First-principles data

hybrid DFT (HSE06) gives PbSnO4 (Cmmm) a theoretical VBM–CBM gap of 1.21 eV. DFT (r2SCAN) predicts that the (201) surface of ScRuSi (Pnma) has a vacuum work function of 3.81 eV. PBEsol+DMFT at 600 K, paramagnetic gives alpha-NaVO2 a DMFT instantaneous local magnetic moment of 2.133 μ_B, a long-time local moment from DMFT of 1.91 μ_B and a charge gap of the paramagnetic DMFT solution of 0.8 eV. r2SCAN+rVV10 gives Cd5TeSe4 (P3m1) a heat of formation of -0.67 eV per atom. DFT (r2SCAN) gives perovskite YScO3 a theoretical minimum direct energy gap of 5.06 eV. DFT (r2SCAN) predicts that Mg4Rh7As6 (Im-3m) has a mass per unit volume of 7.96 g/cm3, a formation energy ΔE_cp relative to the most competing phases of -72 meV atom⁻¹, a crystal binding energy relative to isolated atoms of 4.36 eV per atom and a DOS at E_F of 0.33 per eV per atom. DFT (r2SCAN) gives Rb2Mg3H8 (R-3m) an elastic shear modulus of 13 GPa and an elastic modulus (E) of 34 GPa. PBEsol with the coupling to phonons gives Zr2NiAl3 (R-3m) an electronic specific heat coefficient γ of 18.14 mJ/(mol K²). DFT (r2SCAN) predicts that Ti4MoCo (Cmmm) has a volume of 15.6 Å3/atom. DFT (r2SCAN) predicts that TaNb5 (Cmmm) has a mass per unit volume of 9.91 g/cm3, a formation energy ΔE_cp relative to the most competing phases of 2 meV atom⁻¹, a crystal binding energy relative to isolated atoms of 6.69 eV per atom and a DOS at E_F of 1.39 per eV per atom. AFQMC on cohesion (against r2SCAN) predicts that RuAl2 (Fddd) has a ΔE_coh (AFQMC − DFT) of 0.19 eV per atom. DFT (r2SCAN) predicts that TaVAl (Imma) has an elastic shear modulus of 109 GPa and an elastic modulus (E) of 270 GPa.